Computed values

| Compound | Case | Theory | Remark | Result |
|---|---|---|---|---|
| ferroelectric o-phase (Pca21) Hf<sub>0.5</sub>Zr<sub>0.5</sub>O<sub>2</sub> (001) layer between two grounded Mo (110) contacts | 8 cation planes thick, ordered alloy, bcc Mo strained to fit the film, abrupt single-domain model, polarization counted from cubic fluorite, polarized from bottom to top, with one O vacancy between cation planes 7 and 8 from the bottom, on a site that is fourfold in the bulk, one per 79 Å², neutral cell, planes counted from the interface that the polarization points away from | r2SCAN+rVV10 | not checked against measurements | mean Bader charge per cation in cation plane 7 2.57 e; mean Bader charge per cation in cation plane 8 2.16 e |
| short-circuited metal-ferroelectric-metal capacitor of P4mm KNbO<sub>3</sub>(001) with SrO-terminated SrMoO<sub>3</sub>(001) as the metal | 17 cation planes thick, ending in NbO2, cubic perovskite SrMoO3 strained to fit the film, abrupt single-domain model, planes counted from the interface that the polarization points away from | r2SCAN+rVV10 | not checked against measurements | mean Bader charge per cation in cation plane 7 2.84 e; mean Bader charge per cation in cation plane 8 0.83 e; mean Bader charge per cation in cation plane 9 2.82 e; mean Bader charge per cation in cation plane 10 0.83 e; mean Bader charge per cation in cation plane 11 2.81 e; mean Bader charge per cation in cation plane 12 0.83 e |
| orthorhombic (Pca2_1) HfO<sub>2</sub>(001) ferroelectric capacitor with Mo-terminated MoN(0001) electrodes at zero bias | 8-cation-layer film, MoN (NiAs structure) strained to the film lattice, abrupt monodomain model, polarization referenced to the cubic fluorite phase and pointing from the first layer to the last | r2SCAN+rVV10 | not checked against measurements; the electrode is strained by up to 5.7% | mean Bader charge per cation in cation plane 7 2.65 e; mean Bader charge per cation in cation plane 8 2.25 e |
| tetragonal PbTiO<sub>3</sub>(001) thin film (space group P4mm) with platinum (001) top and bottom electrodes shorted together | 17 cation planes thick, ending in PbO, fcc Pt strained to fit the film, single domain, with Ba in place of all the outermost cations at its top interface, polarized away from the top interface, planes counted from the interface that the polarization points away from | r2SCAN+rVV10 | not checked against measurements; an interface reacted | mean Bader charge per cation in cation plane 7 1.43 e; mean Bader charge per cation in cation plane 8 2.29 e; mean Bader charge per cation in cation plane 9 1.43 e; mean Bader charge per cation in cation plane 10 2.29 e; mean Bader charge per cation in cation plane 11 1.43 e; mean Bader charge per cation in cation plane 12 2.29 e |